Simulation summary

Calculations on Fr₂ScAgCl₆ (Fm3̄m) with HSE06 yield a cell length a of 10.61 angstrom, a density of 4.510 g/cm³, a mean NN distance of 2.784 angstrom and a mean bond length at the Fr site for 12-fold coordination of 3.755 angstrom.